GaAl2N3, film with its surfaces parallel to the (010) planes, thickness ≈ 14 Å, indexed as {110} in the underlying cubic cell, In substituted for the outermost Al by HSEsol => E_vac − E_CBM 3.4 eV
Y2NbIr3 (#194), Ta on the Y site, site fraction 1/12 by DFT-PBEsol => mean density of states in a window of roughly ±0.4 eV centred on EF 0.707 states/eV per atom
LaNiCuSi2 (#129), (100) facet, 8.2 Å slab by DFT (r2SCAN) => electron work function 3.8 eV
SrCa4Au2, film with its surfaces parallel to the (001) planes, ~8 Å thick, indexed on the ordered crystal's axes, outermost Ca replaced by Ba by AM05 => mean density of states in a window of roughly ±0.2 eV centred on EF 0.662 states/eV per atom
rock-salt CaO (Fm-3m), Sb substituting for Ca, 1 in 16 by DFT-PBEsol => ΔE_sub 6.6 eV
La2Au3Zn4Ga (#115), In on the Zn site (site 1 of 3), site fraction 1/16 by DFT (r2SCAN) => mean density of states in a window of roughly ±0.4 eV centred on EF 0.580 states/eV per atom
Bi3Se4 (#166) by BEEF-vdW => mean density of states in a window of roughly ±0.4 eV centred on EF 0.369 states/eV per atom
Ge5Si3C2 (#44), (100) facet, 7.2 Å slab by DFT (LDA) => calculated energy band gap 0.0 eV